| Compound | Symmetry | System | Method | Remark | Result |
|---|---|---|---|---|---|
| Cu-doped Σ5 (001) twist grain boundary of fcc Al | - | replacing Al, 2.51 solute atoms per nm² | r²SCAN + Landauer transport | this method missed its lab check on pure metals' clean boundaries; the solute changed the boundary's structure; may not be converged | solute-induced increase in specific grain boundary resistance 0 fΩ m²; specific resistance (resistance × area) 0.282 fΩ m²; mean electron reflectivity 29.2 %; specific Landauer conductance (per unit area) 1.036 ×10¹⁵ S/m² |
| unsupported (111) nanosheet comprising 6 cationic layers of orthorhombic Pca21-HfO2 | - | polar axis along c, 1×2 cell of 90 Å² with 2 La on Hf sites in the middle layers, 1 O vacancy, and 2 each of OH⁻ added on the positive face and H⁺ on the negative face | PBEsol on r²SCAN+rVV10 geometries | not checked against measurements | E_sol (from h-La2O3, releasing m-HfO2) 0.616 eV per La |
| diamond cubic Si | Fd-3m | In on Si's site next to In on Si's site, net spin 0 μB at charge 0 and 1 μB at charge -1 | HISS | such values missed their lab check | vertical photoluminescence energy for electron capture at charge 0 0.25 eV; E_abs for electron photoemission to the conduction band from q = -1 (vertical) 0.68 eV; E_em for hole capture at q = -1 (vertical, if radiative) 0.74 eV; vertical hole photoionization energy of the defect in charge state 0 1.17 eV |
| amorphous SiO2 with 4.1 OH per nm² | - | reaction O-H* + O-SiF3* → (O)2SiF2* + HF (later ligand exchange; following O-H* + SiF4 → O-SiF3* + HF; the grafted Si is bonded to one O of the surface), 1.45 nm² cell | r²SCAN+rVV10 | one patch of a glass that a learned potential made | Si–O distance for the bond formed in the reaction, in the product 1.62 Å; H–O distance for the bond formed in the reaction, in the product 0.96 Å |
| polar Pca2_1 Hf0.5Zr0.5O2(001) slab between the (110) faces of two tungsten electrodes shorted together | - | 8 cation planes thick, ordered alloy, bcc W strained to fit the film, abrupt single-domain model, polarization counted from cubic fluorite, with Mo in place of the metal of the electrode's first plane at its top interface, at the bottom electrode | r²SCAN+rVV10 | this method missed its lab check; includes any change in the interface's bonding | ferroelectric modulation of the electron barrier height (polarisation away from minus towards the electrode) -0.52 eV; effective screening length λ_eff -0.040 Å |
| a-InGaO (In:Ga = 3:1) | - | H atom (of a hydroxyl; nearest O at 0.969 and 2.19 Å; its O has Ga at 2.24 Å (which has 6 O), In at 2.26 Å (5 O), In at 2.28 Å (6 O)) at interstitial H (charge -1; as a hydroxyl; nearest metals Ga at 2.4 Å, In at 2.6 Å, In at 2.7 Å, In at 2.8 Å and In at 2.9 Å) | r2SCAN meta-GGA | such values missed their lab check, which had only other elements; a learned potential made the glass; metals trap two of the electrons, and in HSE06 such forms are almost never as stable as charge +1; includes a lasting rearrangement of the glass | ²H quadrupolar coupling constant (C_Q) 0.286 MHz; η (EFG) 0.03 |
| ordered AlSb0.125As0.875 | F-43m, cubic | rhodium-for-aluminum substitution, site 16e of an ordered alloy, neighbours 3×As and 1×Sb, ⟨d⟩ = 2.49 Å | DD-RSH-CAM | - | ZPL energy for hole capture by the -1 charge state 1.13 eV; d_FC (hole capture, initial charge state -1) 0.18 eV; mean phonon energy ħω for hole capture at q = -1 33 meV; S (Huang–Rhys, lower bound) for h⁺ capture at q = -1 5.6; classical hole capture barrier from the configuration coordinate diagram (initial charge -1) 1.23 eV; PL peak position for radiative hole capture by the -1 charge state 0.95 eV |
| substitutional W on the Cu site at the coincidence-site interface of Al-terminated θ-CuAl2(001) and N-terminated WC-structured TaN(0001) | - | substitutional at the most loosely packed Cu site, 1.08 nm² per solute, 3:15 supercell matching, rotation 15°, in-plane strain in TaN of 0.1% and -3.7% | r2SCAN meta-GGA | not checked against measurements; an idealized interface, with no sites tried inside the TaN | E_seg relative to a substitutional site in bulk CuAl2 (negative if bound) -1.02 eV |
| clean RuO2(110) surface | - | ordered monolayer of the alcohol C4H10O (R-OH → RO* + H*, R = butyl, H* on a surface anion), surface density 5.1 molecules per nm², 2 in each cell | BEEF-vdW on rev-vdW-DF2 geometries | not checked against measurements; r2SCAN+rVV10's magnetism here may be an artefact; protons moved, so the layer isn't quite the equation's product; without spin, though the layer may be magnetic | energy change per molecule on reaction of the gas with the uncoated surface (negative if energy is released) -1.23 eV |
| a-GaZnO (Ga:Zn = 5:1) | - | Zn atom (bonded to 4 O; to 5 O without the defect; 3.13 Å from the defect) at an O vacancy holding one H (charge +1; as H on metal; the missing O was bonded to 3 Ga; nearest metals Ga at 1.8 Å, Ga at 2.3 Å, Ga at 3.1 Å, Zn at 3.1 Å and Ga at 3.5 Å) | r2SCAN meta-GGA | not checked against measurements; a learned potential made the glass; without the cell's charged background, about 0.2 eV higher per unit of positive charge; with the core hole its sign may differ | initial-state Zn 1s core-level shift (CLS) from the mean Zn binding energy in the defect-free film 0.08 eV; initial-state Zn 1s core-level shift (CLS) from the same atom's binding energy in the pristine structure 0.17 eV |
| monoclinic ZrO2(-111), hydroxylated with 2.3 nm⁻² terminal OH, 2.3 nm⁻² bridging OH and 2.3 nm⁻² H2O | - | reaction O-H* + InMe3 → O-InMe2* + CH4 (first ligand exchange), in-plane supercell area 1.33 nm² | transition-state theory on HSE06-D3(BJ)//r²SCAN+rVV10 | r2SCAN+rVV10 missed its lab check on barriers | log10 of the number of barrier crossings per second per free site from the gas at 1 Torr, 300 °C 3.8; log10 of the number of barrier crossings per second per free site from the gas at 1 Torr, 400 °C 3.2 |
| hydroxylated monoclinic HfO2(-111), with 2.3 terminal OH and 2.3 bridging OH per nm² | - | reaction O-H* + AsCl3 → O-AsCl2* + HCl (first ligand exchange), 1.31 nm² cell | r²SCAN+rVV10 | not checked against measurements; the reference surface relaxed to a lower form; the surface rearranged as it relaxed | E_rxn (non-interacting reactants to non-interacting products) -0.67 eV; energy of reaction ΔE_r at the most favourable site studied (reactants and products both separated) -0.82 eV; energy of the adsorbed products relative to the separated reactants, prior to desorption -1.07 eV; ΔE for desorption of the volatile product 0.40 eV |